First-principles data

pyrochlore cadmium pyroniobate; r2SCAN with independent particles and HSE06's gap, at 589 nm; birefringence at 589 nm (if below the direct band gap): 0.000; n at 589 nm (for ħω < direct Eg): 2.37
Pd₂CdIn (Fm3̄m, No. 225); r2SCAN meta-GGA; crystal density: 10.65 g/cm³; crystal binding energy relative to isolated atoms: 3.45 eV atom⁻¹; DOS at the Fermi level: 0.339 per eV per atom
NaBaBO₃ (C2/m, No. 12); r2SCAN+rVV10; static relative permittivity: 9
ReBe₄Si (F4̄3m, No. 216); isotropic Eliashberg theory in r2SCAN; isotropic Eliashberg Tc (r2SCAN): 8.2 K